First-principles data

Formula & Space group & Functional & Formation energy [eV per atom] \\
\hline
LaMgZnNbN₄ & I4̄, no. 82 & r²SCAN & -1.1 \\
Rh2WO6 & P42/mnm & r²SCAN+U & -1.5 \\